First-principles data

Q: What does MACE-MPA-0 (machine-learned potential) give for hexagonal LaAu2In (P63/mmc)?
A: The C44 is 32.54 GPa, the ν_H is 0.337, the polycrystalline longitudinal sound velocity is 3.138 km s⁻¹, the polycrystalline transverse sound velocity is 1.556 km s⁻¹ and the elastic Debye temperature θ_D is 179.3 K.

Task: estimate the r2SCAN meta-GGA result for a (100)-oriented surface of tetragonal YbNi2Si2 (I4/mmm) (thickness t = 3.9 Å).
Answer: mean distance to the closest neighbouring atom 2.347 Å, vertical distance between the film's topmost and bottommost nuclei 2.327 Å and shortest interatomic contact 2.247 Å

Task: estimate the HSE06 hybrid DFT result for a (110)-oriented surface of tetragonal Sc4NiCu3 (P4/mmm) (thickness t = 11.2 Å).
Answer: electron work function 3.48 eV

Q: What does PBE0 give for CaMgP2Se6 (R3)?
A: The theoretical band gap E_g is 3.86 eV.